Simulation summary

compound, space group, theory, nearest-neighbour bond length d(Ag–Sb) [Å], nearest-neighbour bond length d(Sr–Ag) [Å], nearest-neighbour bond length d(Sr–Sb) [Å]
Sr2AgSb, Amm2, r2SCAN+rVV10, 3.01, 3.36, 3.36